GaCa₃O [Pm3̄m], +0.8% biaxial strain parallel to (001)
functional: DFT-PBEsol
remark: doubtful: the k-mesh, or the interpolation on it, may be too coarse
total energy per atom referenced to zero strain: 0.799 meV per atom
half-trace of the in-plane stress tensor (compression negative): 0.707 GPa

Cd₄RbP₂As [R3̄m], +1.5% biaxial strain parallel to (0001)
functional: DFT-PBEsol
total energy per atom referenced to zero strain: 3.619 meV per atom
half-trace of the in-plane stress tensor (compression negative): 1.461 GPa